Calculated properties

formula  functional  remark  E$_m$ of the substitutional Zr–Mo vacancy pair along [1$\bar{1}$0] [eV]  E$_m$ of the substitutional Zr–Mo vacancy pair along [11$\bar{1}$] [eV]
Zr diffusion along the Σ3 (112)[1-10] symmetric tilt grain boundary in bcc Mo  DFT (r2SCAN)  this method missed its lab check  1.75  1.82